Within r2SCAN meta-GGA, Cu2SrSiSe4 in I222, #23 is found to have a mh* along the heaviest direction of 0.672 m_e and a VB1–VB2 splitting at the VBM of 1.54 eV.
Within r2SCAN+D4, DySCl in Pmmn (remark: 4f moments left out) is found to have a total magnetic moment per atom of 0.00 μB per atom.